With r²SCAN, we obtain for IrBiO4 (P21/c) an electrons per atom (filled shells, O 2p) of 4.9 and a band centre from the Fermi level (filled shells, O 2p) of -4.35 eV.
With HSE, we obtain for C12H13F3N2O4 (P21) a calculated band gap of 5.38 eV.
With r²SCAN, we obtain for Zn3La2Ca2 (R-3m) a volume of 28.6 Å³/atom.
Calculations on AlZn2Ag (Pmmm) with r²SCAN yield an absorption of a small sphere in water (400 to 700 nm) of 8.8 μm²/μm³ and an absorption of a small sphere in water (700 to 1350 nm) of 1.9 μm²/μm³.
Calculations on Pt7Rh4Mo (P-1) with r²SCAN yield a calculated band gap of 0.00 eV.
With r2SCAN+rVV10, we obtain for C20H16Br2CuN8S2 (P-1) a field gradient Vzz (Cu) of -3.34 ×10²¹ V/m², a field gradient's asymmetry (Cu) of 0.18, a quadrupole coupling size (Cu) of 17.8 MHz, a highest NQR line (Cu) of 8.93 MHz, a field gradient Vzz (S) of 18.8 ×10²¹ V/m² and a field gradient's asymmetry (S) of 0.87.
Calculations on PtMg4 (Pbam) with r²SCAN yield a mean Bader basin volume (Mg) of 10.8 Å³ and a mean Bader basin volume (Pt) of 60.0 Å³.
Calculations on FrCaCO3F (P-62m) with r²SCAN yield a volume of 16.6 Å³/atom.
Calculations on PuAgNaSe3 (Cmcm) with r2SCAN+rVV10 yield an electron density of states mass of 6.8 m_e, an effective density of conduction states at 300 K of 4.5e+20 per cm³, a distance to the next conduction band of its spin of 0.00 eV, a hole mass of 1.9 m_e, a hole density of states mass of 2.9 m_e and an effective density of valence states at 300 K of 1.2e+20 per cm³.
With r²SCAN, we obtain for aeschynite-type calcium metatantalate a bulk modulus of 141 GPa.
With r²SCAN, we obtain for Hf2GaC (R3m) a volume of 16.3 Å³/atom.
With r2SCAN+rVV10, we obtain for RhBa8P3I4 (R-3m) a nearest neighbours (Ba–Rh) of 3.11 Å, a nearest neighbours (Ba–P) of 3.17 Å and a nearest neighbours (Ba–I) of 3.65 Å.
With r²SCAN, we obtain for ZrTi2Au6 (C2/m) a formation energy of -0.44 eV/atom.
With HSE, we obtain for InLiSi2O6 pyroxene a calculated band gap of 5.69 eV.
Calculations on the 121Sb Mössbauer spectrum of TlSbO4 (Cmmm) with r²SCAN yield an isomer shift against InSb (Sb) of 7.65 mm/s, a quadrupole coupling (Sb) of -5.51 mm/s, a field gradient Vzz (Sb) of 12.6 ×10²¹ V/m² and a field gradient's asymmetry (Sb) of 0.60.
Calculations on BaSrMgZn (F-43m) with r²SCAN yield a formation energy of -0.06 eV/atom.